Simulation summary

Calculations on a Ga atom (bonded to 4 O; 3.90 Å from the defect) at interstitial H (charge -1; as a hydroxyl; nearest metals Zn at 2.6 Å, Zn at 2.7 Å, In at 2.7 Å, In at 2.9 Å and Zn at 3.4 Å) in amorphous InGaZnO4 with r2SCAN (remark: not checked against measurements; a learned potential made the glass; it may ionize in a larger cell; metals trap two of the electrons, and in HSE06 such forms are almost never as stable as charge +1; without the cell's charged background, about 0.2 eV higher per unit of positive charge; with the core hole its sign may differ) yield an initial-state gallium 1s core-electron binding energy minus its mean value in the film without defects of -0.04 eV and an initial-state ΔBE(Ga 1s) vs. the same atom without the defect of 0.07 eV.
Calculations on a Ga atom (bonded to 5 O; to 6 O without the defect; 2.58 Å from the defect) at an O vacancy (charge +2; the missing O was bonded to 4 Ga; nearest metals Ga at 1.9 Å, Ga at 2.1 Å, Ga at 2.4 Å, Ga at 2.6 Å and Ga at 3.1 Å) in Ga2O3 (amorphous) with r2SCAN (remark: not checked against measurements; a learned potential made the glass; without the cell's charged background, about 0.2 eV higher per unit of positive charge; with the core hole its sign may differ) yield an initial-state gallium 1s core-electron binding energy minus its mean value in the film without defects of 0.28 eV and an initial-state ΔBE(Ga 1s) vs. the same atom without the defect of 0.39 eV.
With r2SCAN, we obtain for a Ga atom (bonded to 5 O; 2.47 Å from the defect) at an O vacancy holding two H (charge +2; as one H on metal and a hydroxyl; the missing O was bonded to 1 In, 1 Ga and 2 Zn; nearest metals Ga at 1.7 Å, Zn at 2.1 Å, Zn at 2.3 Å, In at 2.8 Å and Ga at 3.5 Å) in amorphous 1:3:2 indium-gallium-zinc oxide (remark: not checked against measurements; a learned potential made the glass; without the cell's charged background, about 0.2 eV higher per unit of positive charge; with the core hole its sign may differ) an initial-state gallium 1s core-electron binding energy minus its mean value in the film without defects of 0.71 eV and an initial-state ΔBE(Ga 1s) vs. the same atom without the defect of 0.52 eV.
With r2SCAN, we obtain for a Ga atom (bonded to 4 O; 3.45 Å from the defect) at interstitial H (charge -1; as a hydroxyl; nearest metals Ga at 2.4 Å, In at 2.6 Å, In at 2.7 Å, In at 3.2 Å and In at 3.2 Å) in amorphous 2:2:1 indium-gallium-zinc oxide (remark: not checked against measurements; a learned potential made the glass; metals trap two of the electrons, and in HSE06 such forms are almost never as stable as charge +1; includes a lasting rearrangement of the glass; without the cell's charged background, about 0.2 eV higher per unit of positive charge; with the core hole its sign may differ) an initial-state gallium 1s core-electron binding energy minus its mean value in the film without defects of -0.01 eV and an initial-state ΔBE(Ga 1s) vs. the same atom without the defect of -0.21 eV.